[r2SCAN] Ga₂SiO₄F₂ in Pnma, at 300 K: wavenumber below which modes carry 50% of the heat in a polycrystal with 100 nm grains = 91 cm^-1, wavenumber below which modes carry 90% of the heat in a polycrystal with 100 nm grains = 237 cm^-1
[r2SCAN] ZrIrSb in F-43m, at 300 K: wavenumber below which modes carry 50% of the heat in a polycrystal with 100 nm grains = 96 cm^-1, wavenumber below which modes carry 90% of the heat in a polycrystal with 100 nm grains = 160 cm^-1
[r2SCAN] Hf₂ZrNi₄Bi₄ in I4̄2m, at 600 K: wavenumber below which modes carry 50% of the heat in a polycrystal with 100 nm grains = 50 cm^-1, wavenumber below which modes carry 90% of the heat in a polycrystal with 100 nm grains = 112 cm^-1
[r2SCAN] TeO3 in P6322, at 300 K: wavenumber below which modes carry 50% of the heat in a polycrystal with 100 nm grains = 134 cm^-1, wavenumber below which modes carry 90% of the heat in a polycrystal with 100 nm grains = 270 cm^-1
[r2SCAN] Ag₂BiAlS₄ in Pmn2₁, at 300 K: wavenumber below which modes carry 50% of the heat in a polycrystal with 100 nm grains = 28 cm^-1, wavenumber below which modes carry 90% of the heat in a polycrystal with 100 nm grains = 180 cm^-1
[r2SCAN+rVV10] AgZnGaSe₃ in Cm, at 300 K: wavenumber below which modes carry 50% of the heat in a polycrystal with 100 nm grains = 49 cm^-1, wavenumber below which modes carry 90% of the heat in a polycrystal with 100 nm grains = 116 cm^-1
[r2SCAN+U] clinopyroxene CaMnGe₂O₆, at 300 K: wavenumber below which modes carry 50% of the heat in a polycrystal with 100 nm grains = 86 cm^-1, wavenumber below which modes carry 90% of the heat in a polycrystal with 100 nm grains = 245 cm^-1
[r2SCAN+rVV10] InP2S6 in R3, at 300 K: wavenumber below which modes carry 50% of the heat in a polycrystal with 100 nm grains = 41 cm^-1, wavenumber below which modes carry 90% of the heat in a polycrystal with 100 nm grains = 72 cm^-1
[r2SCAN] La2O2(O2) in Immm, at 300 K: wavenumber below which modes carry 50% of the heat in a polycrystal with 100 nm grains = 89 cm^-1, wavenumber below which modes carry 90% of the heat in a polycrystal with 100 nm grains = 323 cm^-1
[r2SCAN] Sr2ZnO3 in C2/c, at 300 K: wavenumber below which modes carry 50% of the heat in a polycrystal with 100 nm grains = 61 cm^-1, wavenumber below which modes carry 90% of the heat in a polycrystal with 100 nm grains = 196 cm^-1
[r2SCAN+rVV10] GaTe (gallium(II) telluride) in R3̄m, at 300 K: wavenumber below which modes carry 50% of the heat in a polycrystal with 100 nm grains = 52 cm^-1, wavenumber below which modes carry 90% of the heat in a polycrystal with 100 nm grains = 85 cm^-1
[r2SCAN] BaB₂Se₆ in Cmce, at 300 K: wavenumber below which modes carry 50% of the heat in a polycrystal with 100 nm grains = 45 cm^-1, wavenumber below which modes carry 90% of the heat in a polycrystal with 100 nm grains = 168 cm^-1